Relaxed structures from a DFT study of interstitial F near the interface of amorphous HfO2 on amorphous In3GaZn2O8

They can include metastable forms and reference structures, such as a clean host or a free molecule. Learned potentials proposed many of the starting structures, and made any amorphous part.

A periodic cell (FGa10Hf40In30O160Zn20, charge +1), relaxed in r2SCAN:
261
Lattice="11 0 0 0 11 0 0 0 26.6804" pbc="T T T"
O 7.829 0.86 0.181
In 1.782 9.171 0.217
O 4.352 5.567 0.254
O 4.124 0.176 0.614
O 3.555 8.174 0.643
Ga 0.824 4.067 0.824
O 6.447 9.348 0.758
In 9.593 1.837 0.966
O 10.604 5.505 1.029
Zn 4.814 1.933 1.081
O 0.331 7.848 1.077
O 6.978 5.284 1.517
Zn 6.878 7.29 1.858
In 9.933 9.395 1.851
O 0.957 10.261 1.863
Zn 7.204 0.47 2.009
O 0.498 2.644 2.023
O 1.977 5.018 2.045
In 3.685 6.408 2.04
In 4.601 9.573 2.007
O 8.749 7.553 2.186
In 8.906 5.244 2.323
Ga 0.719 6.454 2.366
O 9.175 0.259 2.494
In 1.825 1.026 2.475
O 3.484 2.259 2.53
Zn 5.958 4.096 2.602
O 6.19 2.21 2.65
O 9.023 3.15 2.742
O 5.244 7.647 2.828
O 2.139 7.373 3.141
O 3.183 10.472 3.308
O 5.95 10.649 3.303
Zn 2.996 3.869 3.462
O 4.589 5.04 3.524
O 10.566 5.835 3.699
Zn 4.554 1.051 3.797
In 1.658 9.182 3.908
Zn 7.698 2.368 3.984
In 10.929 3.513 4.014
O 10.467 9.133 3.96
O 7.878 5.585 4.224
O 0.664 1.31 4.301
In 9.189 7.404 4.523
In 9.937 0.117 4.588
In 5.685 6.582 4.739
O 7.214 8.071 4.864
O 7.993 0.672 4.974
O 1.816 3.832 4.972
In 6.648 9.946 5.28
O 3.607 1.431 5.415
O 7.026 3.062 5.684
O 9.746 3.632 5.67
Ga 8.046 4.639 5.846
O 3.81 6.876 5.787
O 1.865 9.072 5.946
In 1.611 1.42 6.22
In 2.59 5.238 6.345
O 4.745 9.71 6.276
O 6.276 5.457 6.368
O 10.746 0.099 6.537
O 9.819 7.98 6.454
Ga 3.428 8.428 6.694
Ga 4.269 0.426 6.83
Zn 5.469 3.552 6.89
In 7.622 1.422 7.016
Zn 0.248 9.181 6.989
O 7.441 10.342 7.189
O 5.561 1.553 7.434
O 8.766 5.346 7.433
O 0.957 5.595 7.498
O 3.798 4.162 7.57
In 10.52 4.027 7.696
O 2.72 0.364 7.785
O 0.868 2.364 7.943
Ga 9.103 7.11 7.872
O 9.089 2.328 8.106
Zn 6.466 6.005 8.175
O 3.033 8.102 8.496
In 10.368 0.604 8.576
O 7.519 7.592 8.72
O 6.358 4.027 8.797
O 0.534 9.751 8.874
Zn 1.363 6.701 9.049
In 7.033 9.697 9.099
O 10.339 7.058 9.244
Zn 5.408 1.308 9.441
Zn 2.088 2.11 9.423
In 2.645 9.985 9.452
In 4.37 4.439 9.616
O 4.911 10.392 9.585
O 7.284 1.155 9.691
O 9.081 10.045 9.717
In 8.027 3.347 9.785
O 10.035 4.269 9.81
O 5.351 6.375 9.773
O 3.989 2.439 9.915
O 2.684 5.656 10.194
Ga 10.506 8.797 10.272
O 10.45 1.246 10.524
In 3.766 7.383 10.639
O 2.28 0.547 10.73
O 1.238 7.881 10.747
Ga 9.781 5.941 10.779
In 6.994 7.078 11.055
O 6.573 9.095 11.124
In 8.559 0.569 11.247
O 1.648 3.038 11.196
O 7.993 5.274 11.166
O 9.144 7.687 11.338
In 10.611 3.074 11.645
O 3.456 9.169 11.57
Ga 5.092 10.137 11.574
O 8.493 2.696 11.783
Zn 0.761 0.398 11.873
In 3.561 1.961 11.966
O 4.054 4.102 12.075
In 2.045 4.878 12.083
O 10.828 9.699 12.074
O 5.42 0.899 12.215
O 10.861 5.274 12.173
O 5.252 6.832 12.456
In 1.371 8.345 12.791
Zn 8.097 4.255 12.912
O 8.043 10.676 13.007
In 9.137 8.804 13.123
O 10.804 1.518 13.167
Ga 4.986 5.168 13.213
O 2.297 6.506 13.425
O 2.593 1.001 13.567
O 5.179 9.863 13.647
O 6.409 4.16 13.737
O 1.217 3.917 13.933
O 10.688 7.566 13.931
Zn 5.817 8.039 13.935
O 7.674 7.654 13.983
Hf 6.369 0.41 14.194
O 9.253 4.646 14.406
Hf 0.061 5.645 14.384
Zn 3.375 10.384 14.355
Zn 9.787 0.741 14.697
Hf 1.186 2.057 14.699
O 2.25 8.784 14.711
O 5.219 1.941 15.043
O 4.347 5.314 14.975
O 8.095 0.379 15.383
Hf 3.129 6.962 15.367
O 0.492 10.972 15.385
Zn 8.309 6.713 15.497
O 4.895 7.981 15.648
O 10.427 2.444 15.682
Hf 5.855 3.893 15.706
O 1.521 5.852 15.93
O 2.479 2.42 16.228
O 5.848 10.774 16.156
O 7.521 2.781 16.326
O 10.022 5.975 16.278
O 3.12 10.761 16.302
Hf 9.258 3.902 16.422
O 7.024 5.414 16.352
Hf 1.37 9.753 16.643
Hf 4.372 1.238 16.826
O 7.663 7.933 17.005
Hf 5.835 8.932 17.163
Hf 7.826 0.906 17.302
O 4.752 3.395 17.315
O 2.538 7.838 17.319
O 10.827 8.302 17.359
O 0.109 4.099 17.632
Hf 0.635 6.428 17.674
O 9.528 10.668 17.653
Hf 1.993 3.31 17.924
O 5.991 1.273 18.314
O 9.238 2.037 18.289
O 8.594 4.6 18.262
Hf 7.066 6.017 18.313
Hf 9.062 8.797 18.31
O 5.317 7.387 18.388
O 4.527 9.892 18.53
O 7.255 10.012 18.464
O 1.331 10.648 18.474
O 3.394 1.902 18.671
O 2.195 5.172 18.718
O 0.9 2.102 19.124
Hf 10.509 0.528 19.242
Hf 3.568 8.144 19.271
Hf 5.287 3.001 19.412
Hf 10.023 3.638 19.444
O 5.949 4.856 19.357
O 8.368 7.151 19.438
O 10.672 5.874 19.507
O 1.466 7.709 19.722
O 10.037 9.44 20.013
Hf 5.966 10.695 20.006
Hf 2.558 0.633 20.059
O 6.852 2.505 20.539
Hf 1.54 5.771 20.608
O 3.625 6.609 20.61
O 4.575 1.01 20.726
O 9.853 1.909 20.734
O 2.806 9.664 20.712
O 8.796 4.476 20.866
O 0.706 0.155 20.982
O 0.527 3.991 20.99
O 5.248 9.062 20.96
O 4.27 3.622 21.099
Hf 9.34 6.35 21.088
Hf 0.777 9.076 21.205
O 7.55 10.764 21.201
O 2.337 1.894 21.701
O 0.132 6.952 21.907
Hf 0.361 2.165 22.039
O 8.145 7.712 21.952
Hf 7.481 3.491 22.073
Hf 4.394 5.425 22.075
O 6.4 5.23 22.298
O 2.294 5.553 22.491
Hf 8.328 9.62 22.51
Hf 4.166 2.113 22.627
Hf 4.077 9.071 22.595
O 2.095 8.485 22.809
O 10.358 9.469 22.806
O 4.147 0.02 23.113
O 6.181 2.264 23.303
O 8.7 5.413 23.27
O 4.85 7.175 23.25
O 8.82 2.599 23.385
O 0.46 0.79 23.623
O 4.151 4.055 23.608
Hf 7.13 6.818 23.556
Hf 1.357 6.8 23.749
O 6.751 8.981 23.72
O 0.384 3.302 23.808
O 8.637 10.832 24.305
O 3.213 1.922 24.613
Hf 9.619 4.159 24.603
Hf 10.739 10.256 24.703
Hf 7.432 1.628 24.789
O 10.906 5.883 24.842
O 4.023 9.067 24.821
O 8.547 7.791 24.856
O 2.84 6.191 25.01
Hf 4.004 0.053 25.208
O 6.068 0.12 25.19
Hf 1.068 1.949 25.211
O 6.134 6.039 25.16
O 0.574 8.358 25.168
Hf 3.761 4.107 25.548
Hf 4.488 7.214 25.533
O 1.897 10.753 25.53
O 7.977 3.343 25.646
Hf 7.511 9.584 25.608
F 8.72 5.599 26.114
Hf 10.051 7.183 26.149
O 10.698 0.751 26.159
O 5.292 3.076 26.317
O 10.588 3.246 26.264
O 2.138 3.369 26.401
Zn 6.677 4.604 26.385
O 9.443 9.326 26.482
O 6.353 8.047 26.656

A periodic cell (FGa10Hf40In30O160Zn20, charge +1), relaxed in HSE06:
261
Lattice="11 0 0 0 11 0 0 0 26.6804" pbc="T T T"
O 7.957 0.999 0.004
F 8.277 6.841 0.047
O 5.98 8.461 0.021
In 1.631 9.312 0.327
O 4.258 5.726 0.353
O 4.843 0.073 0.586
O 3.367 8.273 0.74
Ga 0.826 4.075 0.751
O 10.475 5.453 0.87
In 9.651 1.809 1.017
Zn 4.951 1.933 1.096
O 0.18 7.859 1.125
O 7.621 9.665 1.411
O 6.938 5.318 1.534
Zn 6.95 7.584 1.665
O 0.523 2.655 1.959
O 1.904 5.067 1.967
In 9.675 9.372 1.962
In 4.692 9.549 1.996
O 0.723 10.252 1.968
In 3.633 6.488 2.156
Zn 7.219 0.383 2.275
In 8.823 5.307 2.376
Ga 0.644 6.44 2.366
In 1.725 1.015 2.47
O 3.472 2.178 2.484
O 8.738 7.503 2.536
O 9.242 0.425 2.566
O 6.292 2.22 2.607
Zn 5.933 4.106 2.579
O 9.073 3.222 2.771
O 5.277 7.672 2.821
O 3.07 10.427 3.125
O 2.025 7.363 3.189
Zn 2.97 3.839 3.358
O 4.549 5.04 3.511
O 5.795 10.648 3.52
O 10.539 5.753 3.664
Zn 4.356 0.935 3.838
In 1.551 9.193 3.891
Zn 7.73 2.403 3.993
In 10.903 3.568 4.034
O 10.377 9.184 4.056
O 0.639 1.371 4.33
O 7.838 5.574 4.311
In 9.922 0.175 4.62
In 9.102 7.414 4.625
In 5.69 6.557 4.745
O 1.816 3.923 4.873
O 7.964 0.653 4.989
O 7.136 8.041 5.087
In 6.579 9.928 5.376
O 3.476 1.345 5.472
O 7.01 3.048 5.7
O 9.735 3.639 5.714
O 3.776 6.872 5.782
Ga 8.015 4.617 5.897
O 1.841 9.116 5.924
In 1.53 1.346 6.279
In 2.556 5.23 6.317
O 6.214 5.42 6.393
O 4.692 9.707 6.383
O 9.818 7.923 6.513
O 10.71 0.096 6.571
Ga 3.376 8.414 6.693
Ga 4.203 0.416 6.902
Zn 5.434 3.553 6.911
In 7.579 1.429 7.003
Zn 0.223 9.176 6.988
O 7.41 10.369 7.244
O 5.518 1.552 7.436
O 8.715 5.322 7.487
O 0.943 5.552 7.512
O 3.746 4.167 7.567
In 10.488 4.008 7.72
O 2.67 0.37 7.879
Ga 9.071 7.078 7.921
O 0.815 2.344 7.966
O 9.038 2.296 8.126
Zn 6.426 5.998 8.181
O 2.962 8.095 8.499
In 10.298 0.584 8.604
O 6.311 4.018 8.839
O 7.486 7.582 8.752
O 0.474 9.741 8.892
Zn 1.338 6.686 9.051
In 7 9.688 9.125
O 10.314 7.03 9.281
Zn 5.379 1.318 9.45
Zn 2.063 2.065 9.429
In 2.585 9.953 9.493
In 4.31 4.437 9.594
O 4.903 10.398 9.598
O 7.246 1.191 9.759
In 7.985 3.333 9.8
O 9.983 4.25 9.826
O 5.297 6.365 9.774
O 9.032 10.045 9.755
O 3.953 2.449 9.938
O 2.65 5.652 10.23
Ga 10.465 8.787 10.291
O 10.404 1.226 10.546
In 3.733 7.364 10.658
O 2.249 0.523 10.768
Ga 9.74 5.925 10.801
O 1.202 7.896 10.768
In 6.949 7.062 11.032
O 6.535 9.072 11.135
O 1.607 3.029 11.206
O 7.956 5.279 11.186
In 8.518 0.579 11.274
O 9.104 7.679 11.345
O 3.442 9.154 11.544
In 10.579 3.061 11.629
Ga 5.063 10.135 11.564
O 8.478 2.706 11.805
Zn 0.711 0.388 11.889
In 3.519 1.956 11.97
O 3.994 4.083 12.123
In 2.005 4.857 12.102
O 10.781 9.686 12.104
O 5.371 0.895 12.23
O 10.821 5.255 12.188
O 5.217 6.811 12.454
In 1.294 8.31 12.807
Zn 8.067 4.255 12.932
O 8.007 10.673 13.023
In 9.084 8.791 13.113
O 10.776 1.533 13.183
Ga 4.941 5.161 13.223
O 2.253 6.499 13.434
O 2.574 1.022 13.587
O 5.136 9.861 13.633
O 6.376 4.181 13.758
O 1.184 3.924 13.948
O 10.626 7.544 13.938
Zn 5.776 8.039 13.913
O 7.636 7.689 14.018
Hf 6.326 0.411 14.178
Zn 3.333 10.373 14.34
Hf 0.018 5.63 14.395
O 9.199 4.671 14.45
Zn 9.748 0.785 14.723
Hf 1.154 2.062 14.698
O 2.189 8.788 14.703
O 4.32 5.328 14.99
O 5.214 1.964 15.057
O 0.451 0.001 15.405
O 8.039 0.457 15.388
Hf 3.082 6.966 15.365
Zn 8.28 6.712 15.501
O 4.844 7.986 15.635
O 10.405 2.491 15.702
Hf 5.83 3.918 15.714
O 1.482 5.848 15.938
O 5.792 10.766 16.121
O 2.448 2.439 16.232
O 9.997 5.982 16.311
O 3.078 10.774 16.288
O 7.489 2.828 16.383
O 7 5.428 16.391
Hf 9.233 3.929 16.48
Hf 1.339 9.77 16.639
Hf 4.323 1.256 16.794
O 7.625 7.962 16.996
Hf 5.792 8.945 17.129
Hf 7.785 0.956 17.307
O 4.719 3.418 17.318
O 2.491 7.842 17.303
O 10.794 8.331 17.341
O 0.06 4.109 17.683
Hf 0.617 6.462 17.672
O 9.481 10.717 17.651
Hf 1.94 3.326 17.919
O 5.921 1.269 18.268
O 9.218 2.076 18.311
O 8.564 4.635 18.338
Hf 7.019 6.04 18.332
Hf 9.022 8.841 18.268
O 5.291 7.389 18.371
O 4.485 9.885 18.49
O 7.216 10.046 18.455
O 1.279 10.677 18.474
O 3.353 1.933 18.657
O 2.15 5.181 18.71
O 0.876 2.111 19.148
Hf 10.469 0.566 19.24
Hf 3.567 8.145 19.283
Hf 5.242 2.994 19.366
O 5.936 4.852 19.389
O 8.317 7.222 19.426
Hf 10.003 3.683 19.5
O 10.652 5.906 19.515
O 1.456 7.728 19.707
Hf 2.511 0.662 20.036
O 10.018 9.451 19.968
Hf 5.903 10.682 19.976
O 6.872 2.438 20.404
Hf 1.51 5.787 20.606
O 3.583 6.56 20.569
O 4.538 1.016 20.68
O 2.737 9.694 20.699
O 9.814 1.955 20.767
O 5.122 9.037 20.866
O 0.649 0.18 20.992
O 0.537 3.978 21.006
O 8.834 4.589 21.004
Hf 9.32 6.49 21.045
O 4.296 3.603 21.096
Hf 0.719 9.082 21.166
O 7.362 10.694 21.32
O 2.342 1.881 21.699
Hf 7.472 3.377 21.947
O 0.125 7.005 21.877
O 8.014 7.705 22.016
Hf 0.381 2.129 22.063
Hf 4.378 5.395 22.05
O 6.432 5.127 22.336
O 2.299 5.59 22.479
Hf 3.961 9.108 22.528
Hf 4.175 2.1 22.639
Hf 8.196 9.615 22.654
O 2.02 8.536 22.779
O 10.211 9.424 22.775
O 4.932 7.266 23.011
O 4.231 0.003 23.087
O 6.226 2.308 23.234
O 8.889 2.681 23.331
O 8.981 5.585 23.269
Hf 6.889 6.769 23.517
O 4.115 4.054 23.595
O 0.612 0.673 23.706
O 0.493 3.194 23.812
Hf 1.451 6.843 23.776
O 7.106 8.752 24.182
O 8.616 10.976 24.251
O 8.717 6.297 24.513
O 3.287 1.832 24.563
Hf 9.835 4.087 24.582
O 3.92 9.092 24.741
Hf 10.526 10.239 24.666
Hf 7.521 1.76 24.767
O 0.098 5.809 24.908
O 2.943 6.299 24.947
O 6.153 0.253 25.048
O 5.898 5.987 25.126
Hf 4.135 0.044 25.229
O 0.644 8.45 25.206
Hf 1.235 1.796 25.294
O 8.077 3.605 25.54
Hf 3.823 4.312 25.559
Hf 4.509 7.408 25.782
O 9.318 9.09 26.028
Hf 7.363 9.88 26.052
O 2.3 0.116 26.185
O 10.816 0.541 26.204
O 10.628 3.083 26.215
Hf 10.166 7.122 26.163
O 2.161 3.49 26.272
O 5.291 3.212 26.368
Zn 6.724 4.709 26.398

A periodic cell (FGa10Hf40In30O160Zn20, charge +1), relaxed in HSE06:
261
Lattice="11 0 0 0 11 0 0 0 26.6804" pbc="T T T"
O 6.352 8.082 -0.002
O 7.846 0.897 0.179
O 4.34 5.616 0.25
In 1.765 9.192 0.23
O 4.152 0.184 0.612
O 3.542 8.212 0.639
O 6.428 9.357 0.733
Ga 0.809 4.071 0.82
In 9.609 1.828 0.973
O 10.589 5.511 1.024
Zn 4.798 1.944 1.106
O 0.32 7.858 1.073
O 7.008 5.296 1.512
Zn 6.878 7.285 1.865
In 9.926 9.395 1.856
O 0.937 10.278 1.864
Zn 7.201 0.504 2.016
O 0.506 2.654 2.034
O 1.977 5.046 2.002
In 3.68 6.443 2.03
In 4.602 9.589 2.003
O 8.741 7.581 2.234
In 8.916 5.241 2.339
Ga 0.712 6.457 2.351
O 9.172 0.258 2.493
In 1.796 1.029 2.512
O 3.466 2.239 2.562
O 6.203 2.235 2.647
Zn 5.966 4.118 2.583
O 9.044 3.155 2.758
O 5.238 7.667 2.823
O 2.128 7.383 3.121
O 3.154 10.454 3.289
O 5.928 10.667 3.319
Zn 2.996 3.903 3.413
O 4.596 5.07 3.492
O 10.563 5.848 3.685
Zn 4.498 1.017 3.825
In 1.648 9.168 3.91
Zn 7.701 2.371 3.991
In 10.941 3.531 4.033
O 10.468 9.149 3.967
O 7.894 5.59 4.23
O 0.647 1.319 4.331
In 9.17 7.413 4.512
In 9.929 0.12 4.583
In 5.665 6.591 4.745
O 1.823 3.924 4.911
O 7.193 8.073 4.867
O 7.993 0.659 4.978
In 6.637 9.942 5.283
O 3.551 1.375 5.453
O 7.047 3.062 5.698
O 9.763 3.649 5.678
Ga 8.056 4.642 5.847
O 3.796 6.877 5.793
O 1.862 9.083 5.941
In 1.58 1.297 6.261
In 2.582 5.232 6.346
O 4.741 9.705 6.281
O 6.283 5.463 6.352
O 9.815 7.939 6.446
O 10.722 0.068 6.541
Ga 3.419 8.429 6.699
Ga 4.266 0.409 6.864
Zn 5.486 3.56 6.903
In 7.615 1.416 7.012
Zn 0.233 9.155 6.984
O 7.413 10.349 7.193
O 5.559 1.553 7.424
O 8.764 5.321 7.446
O 0.97 5.551 7.528
O 3.816 4.196 7.565
In 10.524 3.996 7.699
O 2.724 0.315 7.823
O 0.866 2.324 7.936
Ga 9.113 7.078 7.874
O 9.092 2.294 8.095
Zn 6.473 5.99 8.17
O 3.028 8.097 8.497
In 10.345 0.578 8.587
O 7.528 7.579 8.709
O 6.361 4.022 8.811
O 0.513 9.737 8.874
Zn 1.375 6.686 9.067
In 7.035 9.668 9.091
O 10.342 7.041 9.25
Zn 5.415 1.308 9.441
Zn 2.086 2.079 9.429
In 2.628 9.946 9.483
In 4.364 4.434 9.604
O 4.949 10.39 9.572
O 7.292 1.199 9.714
O 9.063 10.044 9.72
In 8.034 3.335 9.78
O 10.024 4.247 9.802
O 5.351 6.359 9.77
O 3.988 2.443 9.917
O 2.7 5.654 10.225
Ga 10.497 8.786 10.275
O 10.441 1.227 10.527
O 2.282 0.524 10.738
In 3.791 7.358 10.664
Ga 9.78 5.923 10.778
O 1.238 7.898 10.751
In 6.993 7.056 11.038
O 6.572 9.062 11.108
In 8.55 0.576 11.247
O 1.644 3.027 11.192
O 7.998 5.272 11.166
O 9.142 7.675 11.328
O 3.487 9.156 11.529
In 10.616 3.057 11.634
Ga 5.111 10.13 11.554
O 8.514 2.7 11.78
Zn 0.752 0.385 11.876
In 3.563 1.947 11.958
O 4.042 4.079 12.096
In 2.048 4.852 12.095
O 10.819 9.682 12.08
O 5.414 0.886 12.206
O 10.866 5.252 12.161
O 5.261 6.805 12.452
In 1.335 8.308 12.797
Zn 8.094 4.243 12.915
O 8.037 10.666 12.989
In 9.123 8.793 13.102
O 10.818 1.521 13.17
Ga 4.979 5.151 13.22
O 2.296 6.495 13.417
O 2.608 1.008 13.562
O 5.183 9.861 13.639
O 6.405 4.152 13.74
O 1.224 3.914 13.934
O 10.666 7.543 13.915
Zn 5.817 8.033 13.923
O 7.679 7.682 14.005
Hf 6.372 0.402 14.189
Zn 3.373 10.375 14.348
O 9.254 4.642 14.41
Hf 0.061 5.628 14.379
Zn 9.803 0.755 14.72
Hf 1.2 2.05 14.696
O 2.24 8.777 14.69
O 5.236 1.934 15.047
O 4.353 5.316 14.979
O 8.095 0.394 15.371
Hf 3.125 6.964 15.364
O 0.509 10.98 15.396
Zn 8.312 6.715 15.501
O 4.891 7.98 15.641
O 10.446 2.457 15.683
Hf 5.865 3.89 15.71
O 1.519 5.856 15.922
O 2.486 2.417 16.232
O 5.86 10.774 16.156
O 7.529 2.783 16.333
O 10.031 5.968 16.272
O 3.13 10.757 16.296
Hf 9.265 3.903 16.428
O 7.034 5.408 16.356
Hf 1.385 9.753 16.651
Hf 4.377 1.241 16.824
O 7.663 7.926 17.018
Hf 5.833 8.928 17.157
Hf 7.823 0.906 17.296
O 4.767 3.375 17.31
O 2.533 7.842 17.308
O 10.825 8.303 17.363
O 0.109 4.101 17.639
Hf 0.636 6.427 17.666
O 9.516 10.672 17.658
Hf 1.988 3.308 17.921
O 5.994 1.266 18.321
O 9.244 2.039 18.284
O 8.606 4.608 18.263
Hf 7.074 6.019 18.312
Hf 9.061 8.801 18.313
O 5.322 7.389 18.387
O 4.531 9.885 18.521
O 7.249 10.007 18.457
O 1.329 10.657 18.473
O 3.398 1.913 18.672
O 2.189 5.17 18.709
O 0.908 2.104 19.127
Hf 10.511 0.535 19.238
O 5.952 4.848 19.332
Hf 3.587 8.144 19.293
Hf 5.293 2.998 19.416
Hf 10.025 3.64 19.447
O 8.375 7.155 19.442
O 10.681 5.882 19.509
O 1.486 7.713 19.726
O 10.046 9.451 20.007
Hf 5.953 10.684 19.994
Hf 2.554 0.648 20.059
O 6.852 2.517 20.55
Hf 1.544 5.775 20.602
O 3.626 6.589 20.605
O 4.573 1.008 20.722
O 9.863 1.914 20.728
O 2.798 9.678 20.71
O 8.799 4.482 20.866
O 5.213 9.046 20.938
O 0.707 0.166 20.977
O 0.527 3.994 20.987
O 4.289 3.625 21.11
Hf 9.347 6.352 21.084
Hf 0.78 9.084 21.197
O 7.529 10.736 21.195
O 2.343 1.9 21.703
O 0.14 6.962 21.898
Hf 0.368 2.17 22.037
O 8.154 7.71 21.957
Hf 7.479 3.506 22.078
Hf 4.389 5.429 22.09
O 6.398 5.245 22.295
O 2.29 5.561 22.487
Hf 8.331 9.616 22.506
Hf 4.175 2.118 22.631
Hf 4.07 9.084 22.597
O 2.096 8.494 22.804
O 10.362 9.477 22.799
O 4.155 0.03 23.117
O 4.848 7.19 23.242
O 6.189 2.277 23.309
O 8.695 5.411 23.266
O 8.823 2.604 23.381
O 0.471 0.792 23.623
O 4.148 4.056 23.616
Hf 7.132 6.82 23.555
Hf 1.358 6.812 23.74
O 6.762 8.981 23.718
O 0.381 3.296 23.811
O 8.646 10.828 24.301
O 3.219 1.925 24.622
Hf 9.621 4.164 24.601
Hf 10.741 10.264 24.695
Hf 7.451 1.635 24.782
O 10.911 5.892 24.832
O 4.033 9.082 24.809
O 8.552 7.804 24.851
O 2.846 6.21 24.997
O 6.121 6.054 25.15
Hf 4.014 0.062 25.213
O 6.085 0.135 25.185
Hf 1.076 1.948 25.211
O 0.573 8.37 25.168
Hf 4.489 7.235 25.53
O 1.911 10.761 25.546
O 7.96 3.368 25.612
Hf 3.746 4.139 25.552
Hf 7.515 9.588 25.6
F 8.729 5.614 26.094
Hf 10.056 7.195 26.134
O 10.705 0.749 26.153
O 10.574 3.237 26.27
O 5.254 3.132 26.371
O 2.12 3.391 26.384
Zn 6.675 4.621 26.376
O 9.433 9.324 26.492
